D1a MoNi4 was studied in DFT-r2SCAN, where its magnetic moment per atom equals 0.0 Bohr magnetons per atom.